According to scalar-relativistic r2SCAN, an isolated pair of neutral B and Fe atoms (lowest electronic state found, relative to the separate atoms) (remark: not checked against measurements) has an interaction energy (0.1 Å apart) of 9349.2 eV, an interaction energy (0.125 Å apart) of 6533.3 eV, an interaction energy (0.15 Å apart) of 4779.4 eV, an interaction energy (0.2 Å apart) of 2757.4 eV, an interaction energy (0.25 Å apart) of 1698.6 eV and an interaction energy (0.3 Å apart) of 1106.0 eV.
At the scalar-relativistic Hartree-Fock level, an isolated pair of neutral Ne and V atoms (lowest electronic state found, relative to the separate atoms) (remark: not checked against measurements) shows an interaction energy (0.4 Å apart) of 1006.4 eV, an interaction energy (0.45 Å apart) of 717.6 eV, an interaction energy (0.5 Å apart) of 515.5 eV, an interaction energy (0.6 Å apart) of 281.7 eV, an interaction energy (0.7 Å apart) of 167.0 eV and an interaction energy (0.8 Å apart) of 107.1 eV.
According to scalar-relativistic r2SCAN, the isolated neutral Ti–Y diatomic system (ΔE = E_pair − ΣE_atom, lowest electronic state identified) (remark: not checked against measurements; r2SCAN's free Ti atom has a configuration that isn't the lowest in CCSD(T)) has an interaction energy (0.9 Å apart) of 193.3 eV, an interaction energy (1 Å apart) of 123.0 eV, an interaction energy (1.1 Å apart) of 78.19 eV, an interaction energy (1.2 Å apart) of 50.18 eV, an interaction energy (1.3 Å apart) of 31.92 eV and an interaction energy (1.4 Å apart) of 19.98 eV.
At the scalar-relativistic r2SCAN level, the isolated neutral S–Mo diatomic system (ΔE = E_pair − ΣE_atom, lowest electronic state identified) (remark: not checked against measurements) shows an interaction energy (0.5 Å apart) of 1246.0 eV, an interaction energy (0.6 Å apart) of 716.7 eV, an interaction energy (0.7 Å apart) of 441.2 eV, an interaction energy (0.8 Å apart) of 279.3 eV, an interaction energy (0.9 Å apart) of 176.4 eV and an interaction energy (1 Å apart) of 110.1 eV.